| formula | symmetry | method | p type limit above valence band [eV] | n type limit below conduction band [eV] |
|---|---|---|---|---|
| HgZn3Te4 | Pmn21 | r2SCAN+rVV10 with HSE06 band edges | -0.54 | 0.49 |